Calculated properties

DFT (r2SCAN) run on Hf₂Mo₃Al₄ (Fmmm, No. 69) finished: perceptual lightness L* = 80, a* = 1, CIE b* = -2, C* value in CIELAB color space = 2
DFT (r2SCAN) run on Pd₄Se (Fdd2, No. 43) finished: reflectivity (450 nm) = 52 %, reflectivity (550 nm) = 56 %, reflectivity (633 nm) = 59 %, reflectivity (650 nm) = 60 %
hybrid DFT (HSE06) run on KCuPO4 (Pbca) finished: calculated smallest direct gap = 3.99 eV
DFT (r2SCAN) run on Cs₂KGa₉ (I-4m2, No. 119) finished: abs(CQ) for K = 2.20 MHz, maximum potassium nuclear quadrupole resonance (NQR) frequency = 1.10 MHz
r2SCAN+U run on Cs₂CoSiO₄ (Cmc2₁, No. 36) finished: incompressibility = 39 GPa
r2SCAN+rVV10 run on Y₄BiSe₂ (Cmcm, No. 63) finished: absorptive part of the interband relative permittivity at 0.5 eV = 62, absorptive part of the interband relative permittivity at 0.75 eV = 41, absorptive part of the interband relative permittivity at 1 eV = 25, absorptive part of the interband relative permittivity at 1.25 eV = 17, absorptive part of the interband relative permittivity at 1.5 eV = 14, absorptive part of the interband relative permittivity at 2 eV = 11
DFT (r2SCAN) run on BaSbS₂F (P4/nmm, No. 129) finished: effective mass of electrons in the (001) plane = 0.12 m_e, electron effective mass me* along the c direction = 31 m_e
DFT (r2SCAN) run on Zr₄GaC₂S (P-6m2, No. 187) finished: zirconium 4d occupation number per atom = 2.9, band center ε_4d − EF of occupied Zr states = -2.92 eV, gallium 4s occupation number per atom = 1.3, band center ε_4s − EF of occupied Ga states = -5.69 eV, gallium 4p occupation number per atom = 2.2, band center ε_4p − EF of occupied Ga states = -1.76 eV
DFT (r2SCAN) run on La2Zn2Sn (Cmmm) finished: Vzz(La) = 15.5 ×10²¹ V/m², EFG asymmetry parameter η at the La site = 0.08, abs(CQ) for La = 77.2 MHz, maximum lanthanum nuclear quadrupole resonance (NQR) frequency = 16.5 MHz, Vzz(Zn) = -3.75 ×10²¹ V/m², EFG asymmetry parameter η at the Zn site = 0.81
hybrid DFT (HSE06) run on MnTiO3 (P-1) finished: calculated smallest direct gap = 3.09 eV
DFT (r2SCAN) run on Nb₂Ni₃Ga (P6₃/mmc, No. 194) finished: net magnetization = 0.4 μB/atom
DFT (r2SCAN) run on La₃Ga₃Al₂ (Cmcm, No. 63) finished: gallium 4p occupation number per atom = 2.3, band center ε_4p − EF of occupied Ga states = -1.99 eV, aluminum 3p occupation number per atom = 2.1, band center ε_3p − EF of occupied Al states = -2.24 eV
r2SCAN+rVV10 run on Rb₃TlBr₄ (I4/mmm, No. 139) finished: conduction-band effective mass = 0.63 m_e
DFT (r2SCAN) run on Cu₄Au (C2/m, No. 12) finished: reflectivity (450 nm) = 57 %, reflectivity (550 nm) = 65 %, reflectivity (633 nm) = 70 %, reflectivity (650 nm) = 71 %
r2SCAN+rVV10 run on RbZnNpTe₃ (Cmcm, No. 63) finished: atomic volume = 35 Å3/atom
DFT (r2SCAN) run on Cr₃GaCN (P-3m1, No. 164) finished: atomic volume = 11 Å3/atom
r2SCAN shifted to the HSE06 gap run on NbO₂F (niobium dioxyfluoride) (Imma, No. 74) finished: direct absorption onset at α = 1 μm⁻¹ = 3.61 eV, calculated absorption threshold measured from the band-gap energy = 0.12 eV, direct absorption onset at α = 10 μm⁻¹ = 4.09 eV, 589 nm absorption coefficient due to k-conserving transitions = 0.00 per μm, theoretical maximum power conversion efficiency of a 0.5 μm thick solar cell from direct absorption = 0.8 %
DFT (r2SCAN) run on MnRhIrPt (Pmmm, No. 47) finished: incompressibility = 245 GPa
DFT (r2SCAN) run on La₆Ir₃P (P2₁/m, No. 11) finished: phosphorus 3p occupation number per atom = 3.9, band center ε_3p − EF of occupied P states = -2.51 eV
DFT (r2SCAN) run on VIrGe (P-6m2) finished: Re εr at 633 nm wavelength = 7.9, ε2 at 633 nm = 24
r2SCAN+U run on Ac₂FeIrO₈ (P-1, No. 2) finished: NN Fe–O separation = 1.80 Å, NN Ir–O separation = 1.90 Å, NN Ac–O separation = 2.47 Å
hybrid DFT (HSE06) run on MnBrCl (C2/m, No. 12) finished: calculated smallest direct gap = 4.50 eV
DFT (r2SCAN) run on Mg₄Ag₂Zn (R-3m, No. 166) finished: bare plasma frequency ωpl = 6.70 eV, Fermi velocity vF (rms) = 10.9 ×10⁵ m/s, product of resistivity and mean free path = 12.4 ×10⁻¹⁶ Ω m², lowest Drude plasma frequency = 6.29 eV, largest principal plasma frequency = 6.90 eV, product of resistivity and electron mean free path along the most favourable axis = 11.8 ×10⁻¹⁶ Ω m²
DFT (r2SCAN) run on MgAgSn₂ (P4/mmm, No. 123) finished: atomic volume = 22 Å3/atom